Calculated properties

- rhombohedral perovskite AlLaO$_3$, N–vacancy complex (N$_{\mathrm{O}}$–V$_{\mathrm{Al}}$), charge +1, C1 symmetry, local vibrational mode: the highest of 2, mainly a stretch of O-N: PBEsol at r²SCAN's lattice (remark: its lab check passed, but had no case like this) harmonic frequency 1100 cm⁻¹
- a-InGaZnO (In:Ga:Zn = 10:1:1), O atom (bonded to 2 In and 1 Zn; 2.78 Å from the defect) at an O vacancy holding two H (charge 0; as two H on metals; the missing O was bonded to 2 Ga and 1 Zn; nearest metals Ga at 1.6 Å, Ga at 2.1 Å, Zn at 2.1 Å, Ga at 3.2 Å and In at 3.5 Å): r2SCAN meta-GGA (remark: not checked against measurements; a learned potential made the glass; includes a lasting rearrangement of the glass; with the core hole its sign may differ) O 1s binding energy shift without final-state effects, relative to the O average in the defect-free film -0.37 eV, initial-state ΔBE(O 1s) vs. the same atom without the defect 0.40 eV